First-principles data

Calculations on Ca₂InO₃F (P4/nmm, No. 129) with optB86b-vdW yield a me* of 0.39 m₀.